According to rev-vdW-DF2, an ordered monolayer of the phosphonic acid C2H7O3P (R-PO(OH)2 → RPO3H* + ½ H2, R = ethyl) on bare NiAl(110) surface (3.46 molecules per square nanometre, with 2 in the computational cell) has an average number of bonds to the surface of 2 per molecule and a bond length ⟨r(O_mol–Al_surf)⟩ of 1.90 Å. According to RPBE//r2SCAN+rVV10, the removal of one surface atom as HfF4(g) on rearranged F-containing amorphous HfO₂ after adsorption of 6.7 HF/nm² (1.20 nm² surface cell) (remark: not checked against measurements; a rebuilt layer, which a real surface needn't reach; an upper bound; one patch of a glass that a learned potential made) has a lowest removal energy found among the sites, with any ligands supplied by the surface of 0.94 eV. At the PBEsol level, the band of the antisymmetric N-C stretch of CH3 bonded to N (mixed with the rock of CH3 bonded to N; one mode per cell) at the reacting site after the step O-H* + SiMe2(NMe2)2 → O-SiMe2(NMe2)* + HNMe2 on α-cristobalite SiO2(101) with 4.9 single silanols per nm² (1.6 nm² cell) (remark: the product may have lower forms) shows a d_avg of the bonds involved in the stretching mode of 1.468 Å. At the r2SCAN molecular dynamics level, the recoil ejection of Ge from the surface of H/Ge(100)-(2×1) (two H per dimer, one on each atom) (outward normal kick of 10.96 eV, Ge site with 4 Ge-Ge bonds to the surface, 2.72 Å down from the uppermost atom, 1.28 nm² surface cell at 0 K, one trajectory) shows a potential energy change ΔV at 90.62 fs along the trajectory of 6.47 eV, a potential energy change ΔV at 108.22 fs along the trajectory of 7.31 eV, a potential energy change ΔV at 130.22 fs along the trajectory of 8.17 eV, a potential energy change ΔV at 154.42 fs along the trajectory of 8.53 eV, a potential energy change ΔV at 185.22 fs along the trajectory of 8.84 eV and a potential energy change ΔV at 222.62 fs along the trajectory of 9.41 eV. According to RPBE//rev-vdW-DF2, cyclo[C(CH₃)CH₂CH₂CH₂CH₂] on ZrAl₃(110) (D0₂₃ phase), Al-terminated (remark: the same calculation in rev-vdW-DF2 missed its lab check) has a formation energy w.r.t. CH₄(g) + H₂(g) of 5.77 eV. According to r2SCAN-D4//ωB97X-D3(BJ), the gas-phase dissociative ionization e⁻ + CoCp(C2Me2)(CO) → Co(C2Me2)(CO) + Cp⁺ + 2 e⁻ (C2Me2: 2-butyne) (remark: not checked against measurements; the double hybrid and the other functionals disagree) has a minimum energy thermochemically required for the reaction at 0 K of 11.29 eV. According to r2SCAN, Si (P63/mmc) (hexagonal-diamond structure, in shear on (0001) along [1-100], other stresses relaxed) has a ΔV/V0 at shear strain γ = 21% of -1.4 %, a ΔV/V0 at shear strain γ = 24.5% of -2.0 %, a ΔV/V0 at shear strain γ = 28% of -2.8 %, a ΔV/V0 at shear strain γ = 31.5% of -3.6 % and a ΔV/V0 at shear strain γ = 35% of -4.7 %. At the r2SCAN molecular dynamics level, one impact of a neutral 25 eV Cl atom on restructured a-Si₃N₄ with NH₂ and NH (perpendicular impact, aimed 1.12 Å laterally from a N atom 4.2 Å beneath the top and 0.41 Å from a Si atom 5.2 Å beneath the top, 0 K slab, at the instant of greatest force on the projectile) (remark: one trajectory, not a mean; a learned potential made the glass) shows an instantaneous force on the projectile of 27.8 eV/Å, a nearest-neighbour projectile–Si separation dNN of 1.63 Å, a depth of the incident particle beneath the highest host atom (negative when above) of 3.85 Å and a projectile KE of 8.11 eV.